Simulation summary

CF₃ elimination from gaseous CF₃CF₂CH₃⁺ yielding CH₃CF₂⁺ (parent molecule: 1,1,1,2,2-pentafluoropropane) was studied in ωB97M-V//ωB97X-D3(BJ) (remark: not checked against measurements), where its ΔE_diss(0 K) equals 0.38 eV.
a free-standing (101) film of 6 cation layers cut from tetragonal (P42/nmc) HfO2 (indexed on a 3.6 × 3.6 × 5.2 Å cell, bare, doped with 1 Al for Hf and 1 F for O per 45 Å² cell, dopants in the second cation layer) was studied in one-shot HSE06 on r2SCAN+rVV10 orbitals and geometries (remark: the same calculation in r2SCAN+rVV10 missed its lab check; the doped film is only metastable; the doped film is only metastable with the dopants in the middle), where its dopant segregation energy referenced to the central layers of the film (negative values favour segregation) equals -0.503 eV per Al.
MoOCl4 adsorbed on a full inhibitor layer of ethanol (bound by EtOH + OH* → C2H5O* + H2O; 3.4 per nm²) on amorphous SiO₂ surface bearing 4.1 OH groups per nm² (A = 1.45 nm² per cell) was studied in rev-vdW-DF2//r2SCAN+rVV10 (remark: not checked against measurements; one patch of a glass that a learned potential made; the slab has a lower form), where its molecular ΔE_ads (negative for binding) equals -0.58 eV.
Within rev-vdW-DF2//r2SCAN+rVV10, ZnEt2 adsorbed on bare monoclinic HfO2(001) (molecularly adsorbed at 0.95 per nm²) (remark: not checked against measurements; the surface is metastable, as it has a lower form) is found to have an energy of adsorption, negative when adsorption is favorable of -1.30 eV.
Within rev-vdW-DF2//r2SCAN+rVV10, the reaction In* + 3 F* + 2 SiCl4(g) → In vacancy + InFCl2(g) + 2 SiFCl3(g) at a top In atom (originally bonded to 3 O and 3 F) on fluorinated bixbyite In2O3(111), with 3.4 F per nm² (1.78 nm² cell) (remark: r2SCAN+rVV10 missed its lab check on which materials etch) is found to have an energy of the overall reaction per atom removed of 3.37 eV.
Within harmonic transition-state theory on rev-vdW-DF2, the reaction Ir(CH2CHCHCH2)(Cp)* + H* → Ir(CH2CHCHCH2)* + CpH* on Ir(111) (remark: this method missed its lab check on barriers; the path may rise further; only an estimate, as no saddle converged) is found to have a base-10 logarithm of the per-site forward rate constant in s⁻¹ at 200 °C and unit coverages of 3.2, a base-10 logarithm of the per-site forward rate constant in s⁻¹ at 300 °C and unit coverages of 5.1, a base-10 logarithm of the per-site forward rate constant in s⁻¹ at 400 °C and unit coverages of 6.4 and a base-10 logarithm of the per-site reverse rate constant in s⁻¹ at 300 °C and unit coverages of -16.5.
The reaction Si-Si + H2O → Si-OH + H-Si of one molecule with one Si-Si bond in silicon-rich hydrogenated amorphous silicon nitride (SiN:H) with 13% H (modelled as Si52N56H16) (at one 2.6 Å bond picked for a low transition state, with the attacked Si bonded to 2 N and 2 Si, and the leaving Si to 1 N and 3 Si at angles of 109°, 112° and 126° to the bond, with the molecule beside it, before it reacts) was studied in r2SCAN+rVV10 (remark: the glass is a bond-switching model), where its Bader charge on the attacked Si atom equals 1.66 e, its q_Bader(leaving Si) equals 0.94 e, its q_Bader(O of the molecule) equals -1.28 e and its Bader charge q(H) of the transferred atom equals 0.60 e.
Within DFT-HSE06, a Si atom (bonded to 4 O at 1.56 to 1.82 Å; 2.8 Å from the defect's centre; 4.6 Å into the amorphous SiO2 from the interface) at an O vacancy (charge +2; 3.3 Å into the amorphous SiO2 from the interface) in a stack of orthorhombic Hf0.5Zr0.5O2(100) on amorphous SiO2 (remark: one small model of the interface; the alloy is an ordered stand-in) is found to have an IAO-derived net atomic charge q(Si) in the ground state of 1.83 e.
the transition state of the gas-phase oxygen transfer CoCp(CO) + N2O → CoOCp(CO) + N2 (triplet-state reaction, step 1 out of 2) was studied in ωB97X-D3(BJ), where its integrated spin density on the atoms of reactant 1 equals 1.16.
Within transition-state theory on optB88-vdW//r2SCAN+rVV10, MoO2Cl2 adsorbed on a full inhibitor layer of 1,2,4-triazole (bound by triazole → C2H2N3* + ½ H2; 5.6 per nm²), less one molecule per cell, on bare TiN(100) (1.78 nm² cell, gas at 10 Pa) (remark: not checked against measurements; with estimated vibrations) is found to have a log10 of the fractional coverage of physisorbed or chemisorbed intact molecules in equilibrium with the gas at 400 °C, not counting reactions of -3.3.
gaseous BCl2(NMe2) (name: dichloro(dimethylamino)borane) was studied in binary-encounter-Bethe (BEB) theory on Hartree-Fock orbitals with an ωB97M-V threshold (remark: not checked against measurements), where its total electron-impact ionization cross section Q_ion(10 eV) equals 0.0533 Å², its total electron-impact ionization cross section Q_ion(12 eV) equals 0.334 Å², its total electron-impact ionization cross section Q_ion(15 eV) equals 1.52 Å², its total electron-impact ionization cross section Q_ion(20 eV) equals 4.79 Å², its total electron-impact ionization cross section Q_ion(30 eV) equals 9.73 Å² and its total electron-impact ionization cross section Q_ion(50 eV) equals 14.0 Å².
gaseous MnBr(CO)⁺ (cation of: bromo(carbonyl)manganese) was studied in ωB97M-V//ωB97X-D3(BJ), where its GS spin multiplicity equals 6.